First-principles data

Within PBE, TlBiSSe in P4/mmm is found to have a volume of 27.6 Å³ per atom.
Within PBE, ReMoS3Se in P3m1 is found to have a density of states within about 0.2 eV of the Fermi level of 0.408 states/eV per atom.
Al4SbAs3 in P-43m was studied in PBE+D3, where its bulk modulus equals 64 GPa.
Within PET-OMat-S (machine-learned potential), Ca3CTe in Pm-3m is found to have an energy of formation of -0.57 eV per atom.